{"formula": "a bilayer of α-In2Se3 (fourfold side down) in AbBcA CaAbC stacking", "case": "sites lettered from the bottom, anions in capitals", "xc": "HSE06 on r2SCAN+rVV10 geometries", "remark": "not checked against measurements; a layer's own planes slip at some shifts, so it may keep its form only by symmetry", "calculated Eg [eV]": 0.20}
{"formula": "monoclinic P21/c Hf0.5Zr0.5O2 with 6.25% cation-site La doping and 1.56% of O sites vacant for charge compensation", "case": "lattice-matched to the polar phase's (001) plane under -2% biaxial strain, own minimum-energy orientation, cation disorder from a single Hf15Zr15La2O63 SQS", "xc": "LDA", "remark": "not checked against measurements", "calculated Eg (counting any defect levels) [eV]": 3.51}